DFT results

At the PET-MAD-S 1.6 (machine-learned potential) level, monoclinic CaCdC4N4S4 (C2) shows an enthalpy of formation of -0.3 eV per atom.

At the PBEsol level, tetragonal Ti2Co3Ni4Al5 (P4mm) shows a B_0 of 181 GPa.

At the r2SCAN level, a (010)-oriented surface of orthorhombic NbV2W3Mo6 (Cmmm) (14.0 Å thick film) shows a work function Φ of 4.2 eV.

At the PET-OMat-S (machine-learned potential) level, CuHg2AlTe3Se (Pc) shows a B_0 of 42 GPa.

At the PBE0 level, orthorhombic Sn3PbSe2Te2 (Fmm2) shows a calculated E_gap of 0.7 eV.

At the r2SCAN level, a bismuth-for-platinum substitution (Bi(Pt)) in cubic PtAg3 (Pm-3m) (on 1 of 8 sublattice sites) shows an energy of substitution of 0.4 eV.

According to r2SCAN, triclinic Hf5Ti2C7 (P-1) has a density of states N(E) averaged over approximately E_F ± 0.4 eV of 0.135 states/eV per atom.

At the r2SCAN level, an antimony-for-germanium substitution (Sb(Ge)) (site 1 of 3) in trigonal SiGe (P3m1) (on 1 of 12 sublattice sites) shows an energy of substitution of 1.2 eV.

According to HSE06, the (110) surface of thortveitite-type Sc2Ge2O7 (C2/m) (5.1 Å film) has a calculated E_g (direct) of 5.600 eV.

According to PBEsol, neutral hydrogen at an interstitial site (H(i)) in tetragonal Al5AsSb4 (I-4) (40-atom supercell, referenced to the pure elements) has a formation enthalpy of 1.6 eV.

At the HSEsol level, a neutral S vacancy (site 3 of 3) in Hf4S3Se3Te2 (P1) (24-atom cell) shows a density of states N(E) averaged over approximately E_F ± 0.4 eV of 0.216 states/eV per atom.

According to HSEsol, a two-dimensional (2D) nanosheet of rhombohedral InSbSeTe2 (R-3m) (2-layer) has a calculated E_gap of 0.8 eV.